First-principles data

niobium oxytribromide (space group Aem2, no. 39) was studied in HSE06+D3, where its electron effective mass equals 3.39 m0.
Within PBEsol, KLiZn₃O₄ (space group Cm, no. 8) is found to have an electron effective mass of 0.28 m0.
Within PBEsol, ScIn3AlN5 (space group R3m) is found to have an electron effective mass of 0.12 m0.
Within mTASK, orthorhombic iron disilicide (ε_biax = -2% in the (010) plane) (remark: doubtful) is found to have an electron effective mass of 4.09 m0.
Measurements on ZnSe (phase not stated) find an electron mass of 0.17 m_e (300 K, zincblende and wurtzite not distinguished). Within HSE06, wurtzite zinc selenide (space group P6₃mc, no. 186) is found to have an electron effective mass of 0.13 m0.
In experiments on Kr (solid, Fm-3m) at ambient pressure, the electron mass is 0.5 m_e (from Wannier series of methyl iodide impurity, impurity absorption spectra). krypton (space group Fm-3m, no. 225) (6 GPa) was studied in revTPSS, where its electron effective mass equals 0.36 m0.
Within LDA, C20H13Br2N (space group P-1) (remark: doubtful) is found to have an electron effective mass of 6.09 m0.
Lu2Cu2SrPbS6 (space group Amm2) (+1.5% uniaxial strain along [100]) was studied in HSE06 (remark: doubtful), where its electron effective mass equals 0.60 m0.